Crystal; System; Functional; Remark; Result
pristine (10-10) surface of wurtzite ZnO; ordered monolayer of the amine C12H27N (R-NH2 → RNH2*, R = dodecyl), molecular coverage 3.98 nm⁻², 2 per periodic cell; optB88-vdW on rev-vdW-DF2 geometries; "this kind of calculation missed its lab check; such changes were mostly too negative"; coating-induced work function change Δφ from the vacuum level shift under flat-band conditions -2.46 eV
unfunctionalized AlN(10-10); ordered monolayer of the phosphonic acid C12H27O3P (R-PO(OH)2 → RPO3H* + H*, R = dodecyl, H* on a surface anion), molecular coverage 3.24 nm⁻², 1 per periodic cell; rev-vdW-DF2; "this kind of calculation missed its lab check; such changes were mostly too negative; protons moved, so the layer isn't quite the equation's product"; coating-induced work function change Δφ from the vacuum level shift under flat-band conditions 0.61 eV
bare Ir(111); ordered monolayer of the thiol C6H5F9S (R-SH → RS* + ½ H2, R = 1H,1H,2H,2H-perfluorohexyl), 2.62 molecules per nm², 1 per cell; rev-vdW-DF2; "this kind of calculation missed its lab check; such changes were mostly too negative"; coating-induced work function change -0.54 eV
unfunctionalized GaN(10-10); ordered monolayer of the carboxylic acid C9H18O2 (R-COOH → RCOO* + H*, R = octyl, H* on a surface anion), molecular coverage 2.43 nm⁻², 2 per periodic cell; rev-vdW-DF2; "this kind of calculation missed its lab check; such changes were mostly too negative"; coating-induced work function change Δφ from the vacuum level shift under flat-band conditions -1.18 eV
adsorbate-free Au(111) surface; ordered monolayer of the sulfonic acid C6H6O3S (R-SO3H → RSO3* + ½ H2, R = phenyl), molecular coverage 4.58 nm⁻², 2 per periodic cell; rev-vdW-DF2; "this kind of calculation missed its lab check; such changes were mostly too negative; without the herringbone reconstruction"; coating-induced work function change -1.65 eV
bare rutile TiO2(110); ordered monolayer of the amine C6H7N (R-NH2 → RNH2*, R = phenyl), 3.49 molecules per nm², 2 per cell; BEEF-vdW on rev-vdW-DF2 geometries; "this kind of calculation missed its lab check; sensitive to the slab's thickness; such changes were mostly too negative"; coating-induced work function change Δφ from the vacuum level shift under flat-band conditions -1.81 eV
adsorbate-free Ni(111) surface; ordered monolayer of the thiol C6HF5S (R-SH → RS* + ½ H2, R = pentafluorophenyl), molecular coverage 3.21 nm⁻², 2 per periodic cell; rev-vdW-DF2; "this kind of calculation missed its lab check; such changes were mostly too negative"; coating-induced work function change -0.16 eV
bare Cu(110); ordered monolayer of the thiol C18H38S (R-SH → RS* + ½ H2, R = octadecyl), 4.46 molecules per nm², 2 per cell; optB88-vdW on rev-vdW-DF2 geometries; "this kind of calculation missed its lab check; without the metal adatoms that real thiolates bind; such changes were mostly too negative; noisy by about 0.05 eV; a thicker slab binds a little more weakly"; coating-induced work function change -0.63 eV